Calculated properties

Task: estimate the MEAM (force field) result for Fe2CoNi2 (I4mm).
Answer: bulk modulus 188 GPa